Relaxed structures from a DFT study of Mg at the coincidence interface of Cu(111) with C-terminated 3C-SiC(-1-1-1)

They can include metastable forms and reference structures, such as a clean host or a free molecule. Learned potentials proposed many of the starting structures, and made any amorphous part.

A periodic cell (C36Cu90MgSi36), relaxed in r2SCAN with the first 31 atoms held:
163
Lattice="8.8487 2.1895 0 -6.3205 6.5684 0 0 0 24.6943" pbc="T T T"
C 0.001 0.001 20.831
C 5.888 1.471 20.833
C -2.095 2.19 20.832
C 0.859 2.926 20.833
C 3.794 3.65 20.831
C -1.263 5.11 20.837
C 1.683 5.849 20.832
C 4.634 6.554 20.833
C -3.376 7.291 20.832
Si -0.4 1.711 21.481
Si 2.542 2.426 21.503
Si 5.48 3.178 21.503
Si -2.523 3.886 21.495
Si 0.427 4.63 21.495
Si 3.36 5.346 21.503
Si -4.638 6.063 21.481
Si -1.692 6.813 21.495
Si 1.25 7.556 21.481
Cu 0.001 0.001 23.526
Cu -1.202 2.199 23.702
Cu 1.297 2.203 23.661
Cu 3.759 2.185 23.695
Cu 6.296 2.212 23.661
Cu 2.542 4.413 23.695
Cu 5.08 4.353 23.695
Cu -3.814 6.512 23.702
Cu 3.789 6.536 23.661
Cu 1.228 6.618 23.702
Cu -2.509 4.327 23.794
Cu 0.038 4.422 23.794
Cu -1.317 6.581 23.794
Cu 0.021 1.453 1.047
Cu -5.069 5.828 1.047
Cu 1.264 8.049 1.047
Cu 2.542 1.448 1.085
Cu 5.061 1.484 1.106
Cu -1.247 3.648 1.118
Cu 1.285 3.637 1.105
Cu 3.795 3.651 1.103
Cu 6.33 3.667 1.086
Cu -2.534 5.829 1.118
Cu 2.514 5.837 1.086
Cu 5.039 5.832 1.106
Cu -0.002 5.853 1.118
Cu 1.274 0.723 3.125
Cu 0.017 2.91 3.147
Cu 7.598 2.926 3.125
Cu -3.797 5.107 3.149
Cu 0.011 7.313 3.148
Cu 2.528 7.303 3.126
Cu -2.524 2.926 3.156
Cu 2.545 2.909 3.153
Cu 5.07 2.935 3.154
Cu -1.256 5.109 3.166
Cu 1.269 5.104 3.155
Cu 3.785 5.109 3.154
Cu -2.513 7.3 3.156
Cu -1.253 2.193 5.202
Cu 1.282 2.18 5.202
Cu 3.82 2.189 5.208
Cu 6.339 2.2 5.2
Cu -2.521 4.385 5.214
Cu 0.01 4.371 5.215
Cu 2.534 4.367 5.21
Cu 5.06 4.392 5.208
Cu -6.308 6.57 5.19
Cu -3.776 6.568 5.201
Cu -1.243 6.569 5.213
Cu 1.275 6.567 5.202
Cu 3.794 6.57 5.202
Cu 0.012 1.456 7.252
Cu 2.565 1.463 7.252
Cu 5.096 1.461 7.27
Cu 1.272 3.628 7.27
Cu 3.808 3.648 7.265
Cu -1.259 3.65 7.28
Cu 6.323 3.665 7.254
Cu -5.042 5.845 7.25
Cu -2.504 5.848 7.278
Cu 0.023 5.828 7.278
Cu 2.538 5.818 7.252
Cu 5.059 5.856 7.271
Cu 1.287 8.027 7.252
Cu 1.315 0.76 9.293
Cu -0.02 2.893 9.338
Cu 2.559 2.917 9.331
Cu 5.074 2.929 9.331
Cu 7.564 2.931 9.294
Cu -2.556 2.954 9.339
Cu 1.283 5.048 9.337
Cu 3.809 5.1 9.331
Cu -3.772 5.159 9.337
Cu -2.453 7.325 9.339
Cu 0.067 7.276 9.337
Cu 2.562 7.256 9.293
Cu -1.24 5.11 9.353
Cu 6.26 2.079 11.362
Cu -1.391 2.203 11.365
Cu 1.228 2.315 11.362
Cu -0.046 4.342 11.44
Cu -2.499 4.462 11.438
Cu 1.351 6.429 11.362
Cu -1.173 6.528 11.441
Mg -6.299 6.566 11.372
Cu 3.955 6.556 11.36
Cu -3.686 6.695 11.364
Cu 3.775 2.224 11.466
Cu 5.073 4.332 11.466
Cu 2.603 4.395 11.46
C 3.796 3.652 13.235
C -1.26 5.112 13.232
C 2.956 0.744 13.283
C 0.828 2.924 13.278
C -4.201 4.397 13.282
C 6.733 4.38 13.281
C 1.696 5.834 13.284
C -0.411 8.015 13.278
C 0.003 0.003 13.437
Si -0.427 1.703 13.903
Si 2.519 2.441 13.872
Si 5.482 3.153 13.872
Si -2.523 3.894 13.89
Si 0.426 4.629 13.891
Si 3.384 5.363 13.872
Si -4.631 6.094 13.905
Si -1.686 6.814 13.89
Si 1.274 7.539 13.903
C -0.427 1.719 15.81
C 2.53 2.441 15.781
C 5.476 3.162 15.78
C -2.522 3.9 15.791
C 0.419 4.626 15.792
C 3.378 5.353 15.781
C -4.618 6.085 15.811
C -1.681 6.81 15.791
C 1.259 7.532 15.81
Si 1.264 1.222 16.413
Si 4.213 1.948 16.408
Si 7.165 2.676 16.413
Si -0.841 3.412 16.427
Si 2.11 4.142 16.409
Si 5.061 4.866 16.409
Si -2.944 5.597 16.427
Si 0 6.326 16.427
Si 2.955 7.058 16.413
C 1.267 1.22 18.311
C 4.211 1.946 18.307
C 7.163 2.678 18.311
C -0.838 3.412 18.32
C 2.11 4.142 18.308
C 5.062 4.864 18.307
C -2.945 5.592 18.32
C -0.003 6.328 18.32
C 2.953 7.055 18.311
Si 0.002 0.002 18.927
Si 5.896 1.465 18.937
Si -2.099 2.192 18.937
Si 0.85 2.923 18.937
Si 3.794 3.651 18.934
Si -1.262 5.111 18.949
Si 1.684 5.845 18.937
Si 4.636 6.564 18.937
Si -3.371 7.295 18.937

A periodic cell (C36Cu90MgSi36), relaxed in r2SCAN with the first 31 atoms held:
163
Lattice="8.8487 2.1895 0 -6.3205 6.5684 0 0 0 24.6943" pbc="T T T"
C 0.001 0.001 20.831
C 5.888 1.471 20.833
C -2.095 2.19 20.832
C 0.859 2.926 20.833
C 3.794 3.65 20.831
C -1.263 5.11 20.837
C 1.683 5.849 20.832
C 4.634 6.554 20.833
C -3.376 7.291 20.832
Si -0.4 1.711 21.481
Si 2.542 2.426 21.503
Si 5.48 3.178 21.503
Si -2.523 3.886 21.495
Si 0.427 4.63 21.495
Si 3.36 5.346 21.503
Si -4.638 6.063 21.481
Si -1.692 6.813 21.495
Si 1.25 7.556 21.481
Cu 0.001 0.001 23.526
Cu -1.202 2.199 23.702
Cu 1.297 2.203 23.661
Cu 3.759 2.185 23.695
Cu 6.296 2.212 23.661
Cu 2.542 4.413 23.695
Cu 5.08 4.353 23.695
Cu -3.814 6.512 23.702
Cu 3.789 6.536 23.661
Cu 1.228 6.618 23.702
Cu -2.509 4.327 23.794
Cu 0.038 4.422 23.794
Cu -1.317 6.581 23.794
Cu 0.024 1.447 1.044
Cu -5.066 5.821 1.049
Cu 1.269 8.04 1.049
Cu 2.545 1.443 1.086
Cu 5.065 1.476 1.107
Cu -1.246 3.64 1.115
Cu 1.288 3.632 1.107
Cu 3.799 3.645 1.106
Cu 6.332 3.658 1.085
Cu -2.531 5.823 1.117
Cu 0.002 5.846 1.118
Cu 2.517 5.83 1.09
Cu 5.042 5.824 1.108
Cu 1.28 0.713 3.125
Cu 0.019 2.9 3.144
Cu 7.609 2.913 3.122
Cu 0.021 7.298 3.148
Cu 2.536 7.289 3.132
Cu -2.52 2.906 3.154
Cu 2.551 2.899 3.157
Cu 5.077 2.92 3.157
Cu -3.793 5.094 3.15
Cu -1.251 5.095 3.162
Cu 1.276 5.092 3.162
Cu 3.791 5.095 3.164
Cu -2.508 7.289 3.154
Cu -1.245 2.17 5.202
Cu 1.282 2.171 5.196
Cu 3.825 2.172 5.209
Cu 6.36 2.182 5.192
Cu -2.516 4.352 5.2
Cu 0.015 4.356 5.217
Cu 2.544 4.352 5.227
Cu 5.068 4.363 5.22
Cu -1.235 6.55 5.203
Cu 1.288 6.548 5.214
Cu -6.292 6.552 5.197
Cu -3.769 6.552 5.197
Cu 3.804 6.551 5.216
Cu 2.544 1.449 7.241
Cu 5.123 1.448 7.241
Cu -2.494 5.797 7.241
Cu 0.021 1.435 7.258
Cu -1.248 3.618 7.275
Cu 1.277 3.62 7.28
Cu 3.815 3.61 7.294
Cu 6.345 3.632 7.268
Cu -5.015 5.823 7.268
Cu 0.026 5.81 7.283
Cu 2.555 5.804 7.281
Cu 5.072 5.81 7.277
Cu 1.312 8.005 7.259
Cu 1.258 0.702 9.336
Cu 0.005 2.858 9.338
Cu 7.595 2.884 9.328
Cu -3.765 5.072 9.337
Cu 0.119 7.245 9.336
Cu 2.592 7.261 9.335
Cu -2.518 2.914 9.351
Cu 2.534 2.914 9.363
Cu 5.108 2.943 9.356
Cu -1.19 5.039 9.356
Cu 1.305 5.049 9.356
Cu 3.815 5.075 9.361
Mg -2.453 7.283 9.381
Cu 6.311 2.036 11.372
Cu -1.355 2.119 11.38
Cu 1.212 2.2 11.392
Cu 0.009 4.283 11.447
Cu -2.478 4.42 11.425
Cu 1.404 6.441 11.38
Cu -3.782 6.622 11.432
Cu 3.929 6.577 11.392
Cu 2.529 8.722 11.352
Cu 2.606 4.342 11.479
Cu 5.085 4.324 11.481
Cu -1.123 6.465 11.494
Cu 3.794 2.162 11.556
C -1.263 5.118 13.245
C 0 0.011 13.333
C 2.959 0.761 13.299
C 0.825 2.937 13.279
C 3.791 3.662 13.252
C -4.201 4.403 13.295
C 6.722 4.388 13.28
C 1.695 5.835 13.297
C -0.422 8.02 13.29
Si -0.432 1.711 13.879
Si 2.512 2.458 13.888
Si 5.476 3.16 13.879
Si -2.526 3.9 13.895
Si 0.423 4.636 13.899
Si 3.383 5.369 13.882
Si -4.637 6.102 13.892
Si -1.69 6.82 13.908
Si 1.271 7.545 13.882
C -0.427 1.715 15.792
C 2.526 2.448 15.79
C 5.474 3.167 15.786
C -2.524 3.903 15.795
C 0.418 4.631 15.797
C 3.377 5.359 15.789
C -4.628 6.095 15.799
C -1.684 6.815 15.801
C 1.264 7.544 15.795
Si 1.26 1.228 16.413
Si 4.21 1.954 16.415
Si 7.163 2.681 16.41
Si -0.842 3.413 16.422
Si 2.108 4.149 16.416
Si 5.06 4.871 16.413
Si -2.95 5.601 16.425
Si 0.002 6.333 16.424
Si 2.953 7.064 16.412
C 1.264 1.223 18.31
C 4.21 1.95 18.31
C 7.163 2.68 18.308
C -0.838 3.412 18.316
C 2.109 4.146 18.312
C 5.061 4.867 18.31
C -2.949 5.595 18.317
C -0.002 6.332 18.317
C 2.951 7.06 18.309
Si 0.001 0.005 18.929
Si 2.947 0.729 18.938
Si 5.896 1.469 18.938
Si -2.1 2.194 18.937
Si 0.849 2.925 18.938
Si 3.793 3.654 18.937
Si -1.263 5.113 18.946
Si 1.684 5.849 18.939
Si 4.634 6.567 18.938

A slab (C36Cu91MgSi36, net moment 6 μB), relaxed in r2SCAN with the first 31 atoms held:
164
Lattice="8.8487 2.1895 0 -6.3205 6.5684 0 0 0 35.66" pbc="T T F"
C 0.001 0 13.914
C 5.888 1.47 13.917
C -2.095 2.189 13.915
C 0.859 2.925 13.917
C 3.794 3.649 13.915
C -1.263 5.109 13.92
C 1.683 5.848 13.915
C 4.634 6.553 13.917
C -3.376 7.29 13.915
Si -0.4 1.71 14.564
Si 2.542 2.425 14.586
Si 5.479 3.177 14.586
Si -2.523 3.885 14.578
Si 0.427 4.629 14.578
Si 3.36 5.345 14.586
Si -4.638 6.062 14.564
Si -1.692 6.812 14.578
Si 1.25 7.555 14.564
Cu 0.001 0 16.609
Cu 1.297 2.202 16.744
Cu 6.296 2.211 16.744
Cu 3.789 6.535 16.744
Cu -1.202 2.198 16.786
Cu 3.759 2.184 16.779
Cu 2.542 4.412 16.779
Cu 5.08 4.352 16.779
Cu -3.814 6.511 16.786
Cu 1.227 6.617 16.786
Cu -2.509 4.326 16.877
Cu 0.038 4.421 16.877
Cu -1.317 6.58 16.877
Mg 5.058 4.866 4.966
C 3.825 3.68 6.316
C 6.702 4.391 6.316
C 4.648 6.527 6.316
C 0.003 0.001 6.498
C 2.95 0.731 6.498
C 5.898 1.468 6.542
C 0.844 2.919 6.498
C -1.269 5.103 6.542
C 1.696 5.836 6.542
Si -0.483 1.722 6.866
Si 2.577 2.479 6.866
Si 0.424 4.619 6.949
Si -4.617 6.019 6.866
Si -1.689 6.813 6.949
Si 1.269 7.545 6.948
Si 5.473 3.188 6.968
Si -2.545 3.874 6.969
Si 3.399 5.345 6.968
C -0.427 1.706 8.845
C 2.535 2.439 8.846
C -4.631 6.074 8.845
C 5.478 3.164 8.892
C -2.527 3.89 8.892
C 0.424 4.623 8.895
C 3.376 5.352 8.892
C -1.686 6.812 8.895
C 1.266 7.543 8.894
Si 1.266 1.216 9.438
Si 4.209 1.953 9.484
Si 7.165 2.685 9.482
Si -0.844 3.399 9.485
Si 2.116 4.133 9.484
Si 5.059 4.865 9.502
Si -2.956 5.59 9.485
Si 0 6.327 9.494
Si 2.96 7.055 9.482
C 1.266 1.216 11.371
C 4.209 1.946 11.396
C 7.167 2.678 11.394
C -0.835 3.405 11.396
C 2.11 4.137 11.396
C 5.061 4.863 11.406
C -2.952 5.592 11.396
C -0.001 6.329 11.399
C 2.952 7.057 11.394
Si 0.005 0.003 11.997
Si 5.897 1.467 12.01
Si -2.098 2.19 12.013
Si 0.851 2.916 12.006
Si 3.793 3.649 12.014
Si -1.264 5.108 12.015
Si 1.685 5.843 12.009
Si 4.634 6.564 12.014
Si -3.376 7.294 12.005
Cu 0.017 1.45 18.83
Cu -5.07 5.825 18.83
Cu 1.263 8.044 18.831
Cu 2.538 1.446 18.869
Cu 5.059 1.477 18.89
Cu -1.25 3.643 18.9
Cu 1.283 3.635 18.889
Cu 3.793 3.646 18.887
Cu 6.326 3.66 18.869
Cu -2.536 5.825 18.9
Cu -0.003 5.849 18.901
Cu 2.515 5.834 18.869
Cu 5.039 5.827 18.889
Cu 1.262 0.717 20.914
Cu -2.532 2.915 20.943
Cu 0.008 2.904 20.935
Cu 2.535 2.904 20.943
Cu 5.059 2.923 20.944
Cu 7.589 2.917 20.915
Cu -3.807 5.1 20.935
Cu 1.263 5.1 20.945
Cu 3.781 5.1 20.943
Cu -2.527 7.292 20.944
Cu 0.002 7.304 20.938
Cu 2.521 7.296 20.915
Cu -1.265 5.102 20.951
Cu -1.267 2.177 22.995
Cu 1.262 2.172 22.996
Cu 3.793 2.177 23.004
Cu 6.321 2.183 22.997
Cu -2.538 4.37 23
Cu -0.005 4.364 23
Cu 2.52 4.363 23.004
Cu 5.049 4.372 23.004
Cu -3.8 6.556 22.995
Cu -1.266 6.56 23
Cu 1.259 6.559 22.995
Cu 3.779 6.557 22.996
Cu 2.523 8.746 22.99
Cu -0.008 1.446 25.062
Cu 2.522 1.446 25.064
Cu 5.052 1.448 25.064
Cu -1.274 3.636 25.063
Cu 1.253 3.633 25.064
Cu 3.784 3.637 25.065
Cu 6.312 3.639 25.063
Cu -5.065 5.826 25.062
Cu -2.536 5.828 25.064
Cu -0.008 5.825 25.063
Cu 2.518 5.825 25.063
Cu 5.046 5.829 25.063
Cu 1.257 8.016 25.062
Cu 1.254 0.71 27.119
Cu -2.542 2.901 27.12
Cu -0.014 2.898 27.121
Cu 2.515 2.9 27.121
Cu 5.045 2.9 27.12
Cu 7.573 2.9 27.119
Cu -3.803 5.091 27.121
Cu -1.275 5.089 27.121
Cu 1.252 5.088 27.121
Cu 3.78 5.091 27.12
Cu -2.537 7.28 27.121
Cu -0.009 7.278 27.121
Cu 2.516 7.279 27.12
Cu -1.278 2.168 29.162
Cu 1.251 2.168 29.162
Cu 3.78 2.168 29.163
Cu 6.308 2.167 29.162
Cu -2.54 4.358 29.164
Cu -0.012 4.357 29.164
Cu 2.516 4.358 29.163
Cu 5.043 4.357 29.162
Cu -3.803 6.548 29.163
Cu -1.275 6.546 29.164
Cu 1.253 6.546 29.163
Cu 3.781 6.548 29.162
Cu 2.516 8.737 29.162

A slab (C36Cu91MgSi36, net moment 5.9 μB), relaxed in r2SCAN with the first 31 atoms held:
164
Lattice="8.8487 2.1895 0 -6.3205 6.5684 0 0 0 35.66" pbc="T T F"
C 0.001 0 13.914
C 5.888 1.47 13.917
C -2.095 2.189 13.915
C 0.859 2.925 13.917
C 3.794 3.649 13.915
C -1.263 5.109 13.92
C 1.683 5.848 13.915
C 4.634 6.553 13.917
C -3.376 7.29 13.915
Si -0.4 1.71 14.564
Si 2.542 2.425 14.586
Si 5.479 3.177 14.586
Si -2.523 3.885 14.578
Si 0.427 4.629 14.578
Si 3.36 5.345 14.586
Si -4.638 6.062 14.564
Si -1.692 6.812 14.578
Si 1.25 7.555 14.564
Cu 0.001 0 16.609
Cu 1.297 2.202 16.744
Cu 6.296 2.211 16.744
Cu 3.789 6.535 16.744
Cu -1.202 2.198 16.786
Cu 3.759 2.184 16.779
Cu 2.542 4.412 16.779
Cu 5.08 4.352 16.779
Cu -3.814 6.511 16.786
Cu 1.227 6.617 16.786
Cu -2.509 4.326 16.877
Cu 0.038 4.421 16.877
Cu -1.317 6.58 16.877
Mg 1.263 7.543 4.814
C 1.668 5.91 6.322
C -0.352 8.008 6.322
C 2.476 8.708 6.322
C 0.837 2.922 6.512
C 3.796 3.654 6.512
C 6.743 4.373 6.502
C -1.259 5.114 6.502
C 4.629 6.571 6.502
C -3.37 7.294 6.511
Si -0.414 1.643 6.89
Si 2.528 2.434 6.939
Si 5.499 3.105 6.89
Si -2.528 3.893 6.924
Si 0.46 4.671 6.891
Si 3.315 5.377 6.889
Si -4.695 6.092 6.889
Si -1.637 6.849 6.89
Si 1.264 7.542 7.128
C -0.421 1.698 8.862
C 2.528 2.434 8.887
C 5.48 3.156 8.862
C -2.527 3.892 8.873
C 0.425 4.629 8.863
C 3.367 5.356 8.862
C -4.64 6.083 8.861
C -1.681 6.815 8.862
C 1.264 7.542 8.97
Si 1.26 1.212 9.476
Si 4.219 1.944 9.478
Si 7.16 2.692 9.504
Si -0.832 3.405 9.463
Si 2.106 4.144 9.478
Si 5.052 4.859 9.462
Si -2.951 5.602 9.463
Si -0.012 6.316 9.507
Si 2.965 7.051 9.504
C 1.265 1.216 11.39
C 4.212 1.945 11.393
C 7.163 2.683 11.406
C -0.837 3.407 11.385
C 2.109 4.141 11.392
C 5.06 4.863 11.385
C -2.95 5.591 11.385
C -0.007 6.324 11.408
C 2.956 7.054 11.406
Si 0.002 0.001 12.005
Si 5.895 1.465 12.013
Si -2.101 2.196 12.009
Si 0.848 2.921 12.006
Si 3.794 3.65 12.007
Si -1.267 5.106 12.015
Si 1.683 5.842 12.013
Si 4.639 6.562 12.01
Si -3.372 7.292 12.006
Cu 0.017 1.45 18.831
Cu -5.07 5.825 18.831
Cu 1.262 8.043 18.831
Cu 2.538 1.446 18.87
Cu 5.058 1.476 18.89
Cu -1.251 3.643 18.9
Cu 1.282 3.635 18.889
Cu 3.792 3.646 18.887
Cu 6.325 3.659 18.869
Cu -2.537 5.825 18.9
Cu -0.003 5.848 18.901
Cu 2.515 5.834 18.869
Cu 5.038 5.826 18.889
Cu 1.261 0.717 20.914
Cu -2.533 2.914 20.943
Cu 0.007 2.904 20.936
Cu 2.534 2.904 20.944
Cu 5.058 2.922 20.944
Cu 7.588 2.916 20.915
Cu -3.808 5.099 20.935
Cu 1.262 5.099 20.944
Cu 3.779 5.1 20.943
Cu -2.528 7.292 20.944
Cu 0.001 7.303 20.938
Cu 2.52 7.296 20.915
Cu -1.266 5.101 20.951
Cu -1.269 2.177 22.995
Cu 1.26 2.171 22.997
Cu 3.791 2.177 23.004
Cu 6.319 2.183 22.997
Cu -2.54 4.369 23
Cu -0.007 4.364 23
Cu 2.518 4.362 23.004
Cu 5.047 4.371 23.004
Cu -3.802 6.556 22.995
Cu -1.268 6.559 23
Cu 1.258 6.558 22.995
Cu 3.778 6.557 22.996
Cu 2.521 8.746 22.99
Cu -0.01 1.446 25.062
Cu 2.519 1.446 25.064
Cu 5.05 1.447 25.064
Cu -1.276 3.636 25.063
Cu 1.251 3.633 25.064
Cu 3.782 3.637 25.066
Cu 6.31 3.638 25.063
Cu -5.068 5.826 25.062
Cu -2.538 5.828 25.064
Cu -0.01 5.825 25.063
Cu 2.516 5.825 25.063
Cu 5.044 5.829 25.063
Cu 1.255 8.016 25.062
Cu 1.251 0.709 27.119
Cu -2.544 2.9 27.12
Cu -0.016 2.898 27.121
Cu 2.513 2.9 27.121
Cu 5.043 2.9 27.12
Cu 7.57 2.9 27.119
Cu -3.805 5.091 27.121
Cu -1.278 5.088 27.122
Cu 1.25 5.087 27.121
Cu 3.778 5.09 27.12
Cu -2.539 7.279 27.121
Cu -0.012 7.277 27.122
Cu 2.514 7.278 27.12
Cu -1.28 2.167 29.162
Cu 1.249 2.168 29.162
Cu 3.777 2.168 29.163
Cu 6.306 2.166 29.162
Cu -2.542 4.358 29.164
Cu -0.015 4.356 29.164
Cu 2.514 4.357 29.163
Cu 5.041 4.357 29.162
Cu -3.806 6.548 29.163
Cu -1.277 6.546 29.164
Cu 1.251 6.545 29.163
Cu 3.779 6.548 29.162
Cu 2.514 8.736 29.162

A slab (C36Cu90MgSi36, net moment 8.8 μB), relaxed in r2SCAN with the first 31 atoms held:
163
Lattice="8.8487 2.1895 0 -6.3205 6.5684 0 0 0 35.66" pbc="T T F"
C 0.001 0 13.914
C 5.888 1.47 13.917
C -2.095 2.189 13.915
C 0.859 2.925 13.917
C 3.794 3.649 13.915
C -1.263 5.109 13.92
C 1.683 5.848 13.915
C 4.634 6.553 13.917
C -3.376 7.29 13.915
Si -0.4 1.71 14.564
Si 2.542 2.425 14.586
Si 5.479 3.177 14.586
Si -2.523 3.885 14.578
Si 0.427 4.629 14.578
Si 3.36 5.345 14.586
Si -4.638 6.062 14.564
Si -1.692 6.812 14.578
Si 1.25 7.555 14.564
Cu 0.001 0 16.609
Cu 1.297 2.202 16.744
Cu 6.296 2.211 16.744
Cu 3.789 6.535 16.744
Cu -1.202 2.198 16.786
Cu 3.759 2.184 16.779
Cu 2.542 4.412 16.779
Cu 5.08 4.352 16.779
Cu -3.814 6.511 16.786
Cu 1.227 6.617 16.786
Cu -2.509 4.326 16.877
Cu 0.038 4.421 16.877
Cu -1.317 6.58 16.877
C 2.951 0.73 6.501
C -2.106 2.189 6.501
C 0.844 2.919 6.501
C 3.793 3.649 6.501
C -4.212 4.378 6.501
C -1.263 5.108 6.502
C 1.687 5.838 6.501
C -6.319 6.568 6.5
C -0.42 8.027 6.501
Si -0.42 1.703 6.936
Si 2.529 2.433 6.937
Si 5.479 3.162 6.937
Si -2.527 3.891 6.938
Si 0.423 4.622 6.938
Si 3.373 5.351 6.937
Si -4.634 6.081 6.936
Si -1.685 6.811 6.938
Si 1.265 7.541 6.936
C -0.42 1.703 8.88
C 2.529 2.433 8.881
C 5.478 3.161 8.881
C -2.526 3.891 8.882
C 0.423 4.623 8.882
C 3.373 5.352 8.881
C -4.633 6.082 8.88
C -1.685 6.811 8.882
C 1.265 7.541 8.88
Si 1.265 1.216 9.495
Si 4.213 1.945 9.497
Si 7.165 2.676 9.495
Si -0.84 3.406 9.498
Si 2.109 4.137 9.497
Si 5.059 4.864 9.497
Si -2.949 5.593 9.498
Si 0 6.326 9.498
Si 2.951 7.055 9.495
C 1.265 1.216 11.391
C 4.211 1.945 11.393
C 7.165 2.676 11.391
C -0.837 3.407 11.393
C 2.11 4.139 11.393
C 5.061 4.863 11.393
C -2.949 5.591 11.393
C -0.001 6.328 11.393
C 2.951 7.055 11.391
Si 0.001 0 12.016
Si 5.897 1.464 12.023
Si -2.1 2.19 12.023
Si 0.85 2.92 12.023
Si 3.794 3.649 12.024
Si -1.263 5.109 12.028
Si 1.684 5.843 12.023
Si 4.634 6.563 12.023
Si -3.372 7.293 12.023
Cu 0.018 1.45 18.832
Cu -5.07 5.826 18.831
Cu 1.262 8.044 18.831
Cu 2.539 1.444 18.871
Cu 5.059 1.478 18.89
Cu -1.25 3.643 18.9
Cu 1.283 3.634 18.889
Cu 3.793 3.646 18.888
Cu 6.326 3.661 18.87
Cu -2.536 5.826 18.9
Cu -0.003 5.849 18.9
Cu 2.514 5.834 18.869
Cu 5.038 5.827 18.888
Cu 1.262 0.718 20.916
Cu -2.533 2.916 20.943
Cu 0.009 2.904 20.936
Cu 2.536 2.904 20.947
Cu 5.059 2.923 20.948
Cu 7.588 2.916 20.916
Cu -3.806 5.102 20.936
Cu 1.265 5.099 20.944
Cu 3.781 5.101 20.944
Cu -2.526 7.294 20.947
Cu 0.002 7.304 20.939
Cu 2.521 7.297 20.915
Cu -1.264 5.103 20.952
Cu -1.269 2.176 22.991
Cu 1.263 2.171 22.999
Cu 3.793 2.177 23.014
Cu 6.319 2.182 23
Cu -2.538 4.372 22.997
Cu -0.003 4.363 22.997
Cu 2.522 4.361 23.007
Cu 5.048 4.37 23.006
Cu -3.8 6.558 22.999
Cu -1.266 6.561 23.003
Cu 1.26 6.557 22.993
Cu 3.779 6.558 22.994
Cu 2.522 8.746 22.988
Cu -0.008 1.445 25.056
Cu 2.523 1.448 25.078
Cu 5.05 1.448 25.078
Cu -1.274 3.636 25.052
Cu 1.257 3.632 25.065
Cu 3.784 3.634 25.078
Cu 6.31 3.636 25.064
Cu -5.067 5.826 25.059
Cu -2.537 5.831 25.066
Cu -0.007 5.825 25.058
Cu 2.519 5.826 25.06
Cu 5.046 5.829 25.057
Cu 1.257 8.014 25.06
Cu 1.257 0.711 27.117
Cu -2.54 2.901 27.107
Cu -0.016 2.9 27.107
Cu 7.577 2.903 27.11
Cu -3.802 5.085 27.111
Cu -1.276 5.087 27.108
Cu 1.248 5.09 27.112
Cu 3.78 5.088 27.117
Cu -0.012 7.28 27.119
Cu 2.517 7.279 27.119
Cu 2.525 2.895 27.153
Cu 5.036 2.895 27.152
Cu -2.537 7.29 27.154
Cu -1.291 2.17 29.156
Cu 1.203 2.16 29.153
Cu 6.354 2.169 29.154
Cu -0.009 4.344 29.158
Cu -2.531 4.367 29.157
Cu 2.49 4.397 29.154
Cu 5.061 4.402 29.152
Cu -3.825 6.505 29.153
Cu -1.245 6.508 29.155
Cu 3.773 6.541 29.163
Cu 1.251 6.555 29.165
Cu 2.525 8.733 29.163
Mg 3.779 2.167 29.706
